| compound | case | theory | remark | result |
|---|---|---|---|---|
| bare Si(100) p(2×2) surface with tilted dimers | C atom (bonded to 3 H and C) of intact adsorbed BuSH, at a coverage of 0.85/nm² | r2SCAN on r2SCAN+rVV10 geometries | - | Bader charge of C (ground state) 0.00 e; Bader charge of C (with the core hole, counting its charge) -1.15 e; adsorbate's gain of Bader electrons with the core hole (which overstates the charge transfer) 0.12 |
| α-cristobalite SiO2(101) with 4.9 single silanols per nm² | C atom (in C6H19AlN3; bonded to 3 H and N; C-N 1.48 Å; one of 2 alike) of reacted Al(NMe2)3 (turned into C6H19AlN3 (with H from the slab, on O)), coverage 0.61 per nm² | r2SCAN on r2SCAN+rVV10 geometries | other products may be lower | Bader charge of C (ground state) 0.27 e; Bader charge of C (with the core hole, counting its charge) -0.81 e; adsorbate's gain of Bader electrons with the core hole (which overstates the charge transfer) 0.06; range of the initial-state C 1s shifts over the like atoms (highest less lowest) 0.37 eV |
| Ru(0001)-(2×2) with 0.25 ML of O in hcp sites | C atom (bonded to H, 2 C and Co; one of 5 alike) of intact adsorbed CoCp(CO)2, at a coverage of 0.99/nm² | r2SCAN on r2SCAN+rVV10 geometries | - | Bader charge of C (ground state) -0.11 e; Bader charge of C (with the core hole, counting its charge) -1.24 e; adsorbate's gain of Bader electrons with the core hole (which overstates the charge transfer) 0.81; range of the initial-state C 1s shifts over the like atoms (highest less lowest) 0.08 eV |
| amorphous Al2O3 bearing 7.2 fluorine atoms per square nanometer | C atom (bonded to 3 H and N; one of 2 alike) of intact adsorbed HNMe2, at a coverage of 0.90/nm² | r2SCAN on r2SCAN+rVV10 geometries | one small patch, and a learned potential made the glass; the surface is metastable, as it has a lower form | Bader charge of C (ground state) 0.26 e; Bader charge of C (with the core hole, counting its charge) -0.81 e; adsorbate's gain of Bader electrons with the core hole (which overstates the charge transfer) 0.08; range of the initial-state C 1s shifts over the like atoms (highest less lowest) 0.15 eV |